Simulation summary

- MgYScHfO6 [R3], biaxial ε∥ = -2.4%, (0001) plane: GGA-PBEsol calculated bandgap energy 4.59 eV
- V6WPt [I4/mmm]: HSE06 elastic stiffness coefficient c33 421.9 GPa, elastic stiffness coefficient c44 63.79 GPa, νH 0.339, vL (polycrystal) 5.893 km/s, polycrystalline transverse sound velocity 2.912 km/s, Debye characteristic temperature from elastic data 409.3 K
- In2Sn2BiSb [P-4m2]: r2SCAN+rVV10+SOC V/N 32.4 Å3/atom
- stannite Cu2HgSiTe4, +1.6% axial strain in the [100] direction: GW (G0W0 from r2SCAN) calculated minimum direct band gap 0.450 eV